With HISS+SOC, we obtain for Rb2UO4 (space group I4/mmm) a calculated smallest direct gap of 4.572 eV.

Calculations on Al₃InPAs₃ (space group Pmm2) (-1.6% uniaxial strain along [001]) with hybrid DFT (HSE06) yield a calculated smallest direct gap of 1.970 eV, an energy relative to the unstrained cell of 1.381 meV/atom and a uniaxial stress, positive in tension of -1.150 GPa.

Calculations on Na2Au2SeS5 (space group C2) with revM11 yield a calculated smallest direct gap of 7.503 eV.

With hybrid DFT (HSE06), we obtain for ZrHf₂Pb₂O₈ (space group C2/m) (at 10 GPa) a calculated smallest direct gap of 4.467 eV and a median energy of the optical transitions of 8.719 eV.

With evGW0@PBEsol, we obtain for TaCs₂OBr₅ (space group I4mm) a calculated smallest direct gap of 4.945 eV.

Calculations on K₂S₃ (space group Cmc2₁) (+2.4% uniaxial strain along [100]) with MVS yield a calculated smallest direct gap of 1.820 eV.

Calculations on PbAg2GeO4 (space group I222) (at 16 GPa) with DFT (r2SCAN) yield a calculated smallest direct gap of 1.560 eV.

Calculations on LaCsOTe (space group R3m) with hybrid DFT (HSE06) yield a calculated smallest direct gap of 1.500 eV.